Computed values

* Sn₂SiGe in P6₃mc: HSE06 (remark: doubtful: it includes the strain energy of another functional's geometry) energy of mixing from SnGe and SnSi in the P63/mmc structure 5.337 meV/atom